Q: What does DFT-HSE06 give for the Ag_Zn defect in ZnNiPd2Sc4 (space group R-3m, no. 166) (1 in 4)?
A: The density of states within about 0.4 eV of the Fermi energy is 0.543 states/eV per atom.

Q: What does DFT-r2SCAN give for Sn2Mn3Se2 (space group R-3m, no. 166)?
A: The density of states within about 0.4 eV of the Fermi energy is 0.599 states/eV per atom, the spin polarisation near the Fermi level is -2.08 % and the largest local spin magnetic moment μ_spin is 2.787 μB.

Q: What does MVS give for PdBaP (space group P-6m2, no. 187) (remark: doubtful)?
A: The density of states within about 0.4 eV of the Fermi energy is 0.715 states/eV per atom.

Task: estimate the r2SCAN+SOC result for the Cd_Ag defect (site 1 of 2) in AgBa2 (space group P31m, no. 157) (1 in 9).
Answer: density of states within about 0.4 eV of the Fermi energy 1.153 states/eV per atom